First-principles data

## rock-salt scandium bismuthide
LAK results
calculated band gap Eg: 0.0 eV

## wurtzite boron nitride
HSE06@PBE results
calculated band gap Eg: 6.6 eV
observed: BN (hexagonal, P63/mmc): band gap 6.4 eV (approximate)